{"compound": "α-cristobalite SiO2(101) at a single-silanol coverage of 4.9 groups/nm²", "system": "etch step (*O)SiF3 + H2O(g) + H2O(g) → *OH + H2O(g) + SiF3(OH)(g) (H2O breaking the last Si-O back bond, with a second H2O as the proton's relay; once the site has reacted with 2 HF), simulation box with 1.63 nm² in-plane area", "method": "r2SCAN+rVV10", "remark": "this method missed its lab check on barriers; a higher saddle may lie on the way; the saddle covers only a later part of the step", "activation energy from the adsorbed state [eV]": 1.07, "E(TS) − E(separated reactants) [eV]": -0.50, "overall activation energy (maximum energy rise from any state to any later state, desorption included) [eV]": 1.74}
{"compound": "non-crystalline In-Zn oxide of metal composition In:Zn = 2:1", "system": "Zn atom (bonded to 4 O; 2.52 Å from the defect) at interstitial H (charge -1; as a hydroxyl; nearest metals Zn at 2.5 Å, In at 2.5 Å, Zn at 2.5 Å, In at 2.9 Å and Zn at 3.1 Å)", "method": "r²SCAN", "remark": "such values missed their lab check; a learned potential made the glass; it may ionize in a larger cell; metals trap two of the electrons, and in HSE06 such forms are almost never as stable as charge +1", "⁶⁷Zn C_Q [MHz]": -27.1, "EFG tensor asymmetry": 0.67}